Calculated properties

DD-RSH-CAM gives Mn_i in cubic SeZn (remark: a lower state may be missing; a further charge may be stable; this method missed its lab check) a highest stable charge q of 2 e and a minimum stable charge state of 0.00 e.
PBEsol on HSE06 geometries gives C on O's site next to Si on Zr's site in monoclinic ZrO2 (P21/c) (charge +1, spin 1/2, on the O site with 4 Zr at a mean 2.21 Å, about C1 symmetry, nucleus: O with 3 Zr at 2.07 to 2.14 Å, 2.74 Å from the atom with the most spin) (remark: this charge is never the stable one) a ¹⁷O A_iso of -12.3 MHz, a ¹⁷O dipolar hyperfine coupling T (A∥ = a_iso + 2T) of -3.67 MHz, a nuclear quadrupole coupling constant of ¹⁷O of -1.10 MHz and a Voronoi spin population of the atom of 0.027 electrons.
TASK on r2SCAN geometries predicts that AlAs (F-43m) with Cd on 6.25% of the Al sites (1.4×10²¹ cm⁻³) (periodic array of neutral dopants, at the undoped r2SCAN lattice, no spin-orbit coupling) (remark: not checked against measurements) has a Fermi level depth below the valence band maximum (undoped host, rigid-band approximation, same hole concentration) of 0.232 eV and a rigid-band density of states at the Fermi level of the undoped host at the same hole concentration of 8.8e+21 per eV per cm³.
r2SCAN+rVV10 gives B1-phase GaN with Ca occupying 25% and Nb occupying 12.5% of cation sites (cell and ions relaxed to zero stress, single Ga30Ca12Nb6N48 SQS cell) a Bader charge of Ga (average) of 1.61 e, a Bader charge of Nb (average) of 2.43 e, a Bader charge of Ca (average) of 1.46 e and a Bader charge of N (average) of -1.68 e.
HSE06 ΔSCF on r2SCAN+rVV10 geometries predicts that a C atom (bonded to H, C and 2 Co) of intact adsorbed dicobalt hexacarbonyl tert-butylacetylene on bare monoclinic HfO2(-111) (coverage 0.76 per nm²) (remark: not checked against measurements; at best metastable, as a reacted form is lower) has a core-level C 1s binding-energy shift (relative to C bonded to H, C and 2 Co in gaseous CCTBA) of -1.23 eV.
RPBE gives Ru substituting for Al at the coincidence interface of Al3Sc(111) with Ti-terminated TiN(111) (one solute atom per 0.87 nm², matched at 1:4 surface cells, rotated by 0°, TiN strained by -3.4% and -3.4%) (remark: the same calculation in r2SCAN missed its lab check; an idealized interface, with no sites tried inside the TiN; the conductor would break within itself first) a Rice-Wang change in work of separation per solute atom, solute on the Al3Sc fracture surface (negative if embrittling) of 0.18 eV.
rev-vdW-DF2//r2SCAN+rVV10 gives the reaction O(surface) + 2 HBr(g) → 2 Br(surface) + H2O(g) on initially bare rutile SnO2(110), after replacing 4.7 O per nm² by 2 Br each (1.29 nm² cell) (remark: not checked against measurements; sensitive to the slab's thickness) an avg. reaction energy, zero to current coverage of -1.37 eV and an average reaction energy from 3.1 per nm² to this coverage of -0.28 eV.
RPBE on rescaled PBEsol geometries predicts that the Mn solute atom at the (111) surface of Rh (Fm-3m) (close-packed B step (triangular riser) of the non-reconstructed (332) vicinal face, 12.3 Å terrace width, Mn line density 1 per 8.0 Å of step, reference state: Mn dopant in a topmost-layer Rh site midway across the terrace) (remark: not checked against measurements) has a site energy for substitution of a step-edge Rh atom of -0.14 eV, a site energy for substitution of a top-layer Rh atom at the foot of the step of 0.08 eV, an E_site (solute adatom attached to the step, μ_Rh = E_bulk per atom) of 0.18 eV and an E_site (solute adatom on the terrace, μ_Rh = E_bulk per atom) of 0.81 eV.
ωB97X-D3(BJ) gives the post-reaction adduct of Pt(acetylacetonate)2 + SiH2I2 → Pt(acetylacetonate)I + SiH2IOC(CH3)(CHC(CH3)(O)) in the gas phase (singlet; acac: acetylacetonate) a Pt-O internuclear distance for the bond broken in going from reactants to products of 3.12 Å, a Mayer bond order (MBO) of the Pt–O bond cleaved during the reaction of 0.00, a Si-I internuclear distance for the bond broken in going from reactants to products of 3.85 Å, a Mayer bond order (MBO) of the Si–I bond cleaved during the reaction of 0.04, a distance between the Pt and I atoms that become bonded in the reaction of 2.58 Å and a Mayer bond order (MBO) of the Pt–I bond created during the reaction of 0.79.
HSE06 gives tin on the gallium site with added fluorine near the interface of a-Al2O3 on a-InGaZnO4 (0.6 Å into the a-InGaZnO4 from interface 1) (remark: one site in one model; the passivant doesn't stay bonded at the defect; its depth differs with its charge; not checked against measurements) a binding energy (positive if bound) relative to interstitial F 6.3 Å into the amorphous InGaZnO4, Fermi level at mid-gap of amorphous InGaZnO4 of 0.69 eV and an E_b (positive if bound) vs. interstitial F 6.3 Å into amorphous InGaZnO4, E_F at the conduction band minimum of amorphous InGaZnO4 of 0.69 eV.
r2SCAN gives Au_Ge in diamond-cubic Ge (at the measured lattice, charge -1, atom: Ge with 3 Ge at 2.41 to 2.47 Å and 1 Au at 2.45 Å, 2.5 Å from the defect) (remark: the ground state's spin is unsure) a QTAIM atomic charge of Ge in the ground state of 0.20 e and a Bader charge difference Δq of Ge (defective minus pristine crystal) of 0.20 e.
ωB97M-V//ωB97X-D3(BJ) gives the gas-phase ion-pair formation e⁻ + WO2(NEt2)2 → WO2(NEt2)⁻ + NEt2⁺ (rearranged) + e⁻ (remark: not checked against measurements) a thermochemical threshold at 0 K of 7.13 eV.
r2SCAN with semicore states predicts that an In atom (bonded to 6 O at 2.08 to 2.59 Å) in non-crystalline In–Ga–Zn oxide with [In]:[Ga]:[Zn] = 2:1:3 (defect-free, melt-quenched sample 6) (remark: such values missed their lab check, which had only other elements; a learned potential made the glass; the sign means little, as η is near 1) has a ¹¹⁵In C_Q of 176 MHz.
ωB97M-V//ωB97X-D3(BJ) predicts that the gas-phase dissociation VEt3(OH) → VEt2(OH) + C2H5 (remark: not checked against measurements) has a dissociation energy at 0 K of 1.92 eV.
r2SCAN on r2SCAN+rVV10 geometries gives a C atom (bonded to N and 3 C) of intact adsorbed tBuNH2 on Ir(111) with a quarter monolayer of O adsorbed at fcc hollows in a (2×2) pattern (0.98 nm⁻² coverage) a Q_Bader of C (ground state) of 0.34 e, a C Bader charge (core-hole state, incl. hole charge) of -0.72 e and a Bader electron gain ΔN of the adsorbate in response to core ionization (overestimates the transferred charge) of 0.34.
r2SCAN with semicore states predicts that a Ga atom (bonded to 6 O at 1.93 to 2.08 Å) in Ga2O3 in the amorphous phase (defect-free, melt-quenched sample 8) (remark: such values missed their lab check; a learned potential made the glass) has a NQCC C_Q for Ga-71 of 7.3 MHz.
PBEsol gives a single Ru adatom on Cu(100) with W in a quarter of its top layer (remark: a lower site may have been missed; the adatom is metastable, as it's lower once it enters or rearranges the surface; the adatom is partly embedded, or the surface buckles under it; the added element's arrangement is assumed) a minimum adatom–W distance in the ground-state adsorption geometry of 2.18 Å, a vertical distance above the outermost atom of the clean surface, at the minimum-energy site of 1.40 Å, a QTAIM (Bader) charge at the minimum-energy site of -0.24 e and an absolute Hirshfeld spin moment of the adatom at its most stable site of 0.00 Bohr magnetons.
PBEsol on HSE06 geometries gives the (Ga_As + S_As) complex in cubic AsGa (charge +1, spin 1, about Cs symmetry, nucleus: Ga with 1 Ga at 2.39 Å, 2 As at 2.47 Å and 1 S at 2.50 Å, 2.39 Å from the atom with the most spin) (remark: the ground state is unsure) a Voronoi spin population of the atom of 0.015 electrons.
HSE06 gives F on O's site next to Ga on Mg's site in MgO (Fm-3m) (in its lowest form at each charge) (remark: not checked against measurements) a formation energy relative to the unstrained crystal at -1.5% hydrostatic volume strain, defect charge 0 of 195 meV, a formation energy relative to the unstrained crystal at +1.5% hydrostatic volume strain, defect charge 0 of -192 meV, an E_f(ε) − E_f(0) for charge state q = 0, biaxial strain ε = -2% in the (001) plane, most favorable orientation of 329 meV, an E_f(ε) − E_f(0) for charge state q = 0, biaxial strain ε = +2% in the (001) plane, most favorable orientation of -359 meV, a change in defect formation energy at -1% strain under uniaxial stress along [110] for charge state 0, most favorable orientation of 81 meV and a change in defect formation energy at +1% strain under uniaxial stress along [110] for charge state 0, most favorable orientation of -87 meV.
r2SCAN+rVV10 gives acetylacetone (enol) adsorbed on chlorinated α-Al2O3(0001), with 5.1 terminal Cl and 5.1 bridging OH per nm² (coverage 0.73 per nm², intact) (remark: not checked against measurements) an adsorption energy, defined as E(adsorbate/surface) − E(surface) − E(free adsorbate) of -1.18 eV.
HISS gives O at an interstitial site near the interface between (1-100)-oriented 4H-SiC and its SiO2 overlayer (located 0.1 Å inside the amorphous SiO2 layer from interface 2, coordinated by 1 C + 2 Si at charge +2 and by 2 Si at charge -2) (remark: one site in one model; its rebonding leaves an atom further out short of a bond; its depth differs with its charge; the same calculation in HSE06 missed its lab check) a (0/-2) charge transition level above the VBM of 4H-SiC of 3.23 eV.
ωB97M-V/C-PCM//B3LYP-D4 gives H3O⁺-mediated In–N bond hydrolysis in In(OH)2(H2O)–NHIn(OH)2(H2O) (InN cluster model) in aqueous solution (microsolvated by 3 additional H2O, c(etchant) = 1 mol/L, bond hydrolysis) (remark: this method missed its lab check; the change with temperature is unreliable; the metal has fewer neighbors than in many solids, so may react far more easily than its film; the metal may hold too few waters; ωB97M-V's barriers on metals are below measured ones; forms with a further bridge, which can be much lower, were left out) a log₁₀(k_TST/s⁻¹) per bond (80 °C, [etchant] = 1 M) of 1.2 and a log₁₀(k_TST/s⁻¹) per bond (160 °C, [etchant] = 1 M) of 3.5.
HSE06 on r2SCAN geometries gives a Ga atom (bonded to 4 O; 3.81 Å from the defect) at an O vacancy holding two H (charge 0; as two H on metals; the missing O was bonded to 3 Ga; nearest metals Ga at 1.7 Å, Ga at 1.9 Å, Ga at 2.0 Å, Ga at 3.2 Å and Zn at 3.2 Å) in amorphous Ga-Zn oxide (Ga:Zn = 5:1) (remark: such values missed their lab check; a learned potential made the glass; includes a lasting rearrangement of the glass) a NQCC C_Q for Ga-71 of 17.0 MHz.
HISS predicts that C_O near the a-HfO2/a-InGaZn4O7 interface (6.2 Å into the a-InGaZn4O7 from interface 1) (remark: one site in one model; shallow levels aren't counted; includes a wider rearrangement of the stack) has a lowest-formation-energy charge state across the whole amorphous InGaZn4O7 band gap of 6 e.